Simulation summary

A neutral Si-on-Ge antisite in YIr6Ge3Si (P-6m2) (33-atom cell, from the pure elements) was studied in LAK (remark: doubtful: it includes the strain energy of another functional's geometry), where its formation energy E_f equals -0.96 eV. CuBaSeF (P4/nmm, No. 129) was studied in DFT-r2SCAN, where its formation energy per atom equals -2.25 eV per atom. Cd4Mg4S4Te3Se (I4/mmm, No. 139) was studied in DFT-PBEsol, where its formation energy per atom equals -0.72 eV per atom. NiIr3B3 (R-3, No. 148) was studied in DFT-r2SCAN, where its formation energy per atom equals -0.21 eV per atom. CsCl-type CoSi was studied in DFT-r2SCAN, where its a-axis lattice constant equals 2.763 Å. CuIn (I4/m) was studied in DFT-HSE06, where its calculated electronic band gap equals 0.00 eV. Within DFT-HSE06, MoVTi2C4 (R3m, No. 160) is found to have a mean density of states in a window of roughly ±0.2 eV centred on EF of 0.346 states/eV per atom. Within DFT-r2SCAN, a neutral Bi antisite on the La site in BiLaRb2S4 (P2/m, No. 10) (supercell size: 32 atoms, reference: pure elements) is found to have a formation energy E_f of 5.10 eV. Within DFT-HSE06, Ba2CdBi2 (Cmc21) is found to have an atomic volume of 40.2 Å3/atom. A neutral Ti vacancy in AlMo4W2Ti (R-3m, No. 166) (32 atoms/cell) was studied in DFT-r2SCAN, where its average outward breathing displacement of the defect's nearest neighbours equals -0.092 Å and its maximum displacement of a host atom from its unrelaxed position equals 0.102 Å. Within PBEsol+D3(BJ), Bi7SbS12 (Pm, No. 6) is found to have a calculated electronic band gap of 1.28 eV. A (101)-oriented slab of CaBaAsF (≈8-Å-thick layer with the outermost Ca substituted by Zn, indices in the ordered crystal's lattice basis) was studied in DFT-HSE06, where its ionisation energy equals 4.46 eV. Within DFT-PBEsol, a neutral Ti vacancy (site 2 of 2) in Nb2WTi2C5 (R3m, No. 160) (40 atoms/cell) is found to have a mean density of states in a window of roughly ±0.4 eV centred on EF of 0.324 states/eV per atom. A sheet of ZrSnS4 (Pmn21) (1 layer) was studied in r²SCAN+rVV10, where its ionisation energy equals 6.91 eV. Au2CaSr2(100) surface (P4/mbm, No. 127) (12.1 Å thick) was studied in MS-PBEl (remark: doubtful: it includes the strain energy of another functional's geometry), where its surface energy σ equals 0.59 J/m^2. CrLi2NaO4(100) surface (I-42m, No. 121) (5.0 Å thick) was studied in DFT-r2SCAN, where its maximum local spin moment equals 0.819 μ_B. Within BLYP, MnCu4Se4(001) surface (I-42m, No. 121) (5.6 Å thick) is found to have a mean density of states in a window of roughly ±0.2 eV centred on EF of 0.595 states/eV per atom, a spin polarisation near the Fermi level of 89.48 % and a maximum local spin moment of 3.419 μ_B. Within DFT (LDA), the (100) surface of Ba2Bi (I4/mmm) (10.4 Å film) is found to have a mean density of states in a window of roughly ±0.2 eV centred on EF of 0.471 states/eV per atom. In experiments on HfO2 (amorphous), the band gap is 5.7 eV (electron energy loss spectroscopy). Within HLE16, cotunnite HfO2 is found to have a calculated electronic band gap of 3.71 eV. Within PBEsol+DMFT, Pt incorporated on the Ni sublattice in GaNiFe2 (P4/mmm, No. 123) (12.5% Pt doping) is found to have a max. long-lived d moment (PM state) of 1.966 μ_B and a largest instantaneous d-shell magnetic moment of 2.411 μ_B. Within DFT-HSE06, a neutral Al-on-Sb antisite (site 4 of 4) in In7AlSb8 (Amm2) (32-atom cell, from the pure elements) (remark: doubtful: it includes the strain energy of another functional's geometry) is found to have a formation energy E_f of 2.34 eV. B3P2N (Cmcm, No. 63) was studied in DFT-HSE06, where its calculated electronic band gap equals 0.34 eV. A neutral P vacancy (site 1 of 3) in Y6P5As (C2/m, No. 12) (36 atoms/cell) was studied in DFT-r2SCAN, where its average outward breathing displacement of the defect's nearest neighbours equals 0.068 Å and its maximum displacement of a host atom from its unrelaxed position equals 0.079 Å. Ga incorporated on the Al sublattice in AlCo4Fe3 (P4/mmm, No. 123) (1 out of 4) was studied in PBEsol+DMFT, where its max. long-lived d moment (PM state) equals 2.529 μ_B and its largest instantaneous d-shell magnetic moment equals 2.756 μ_B.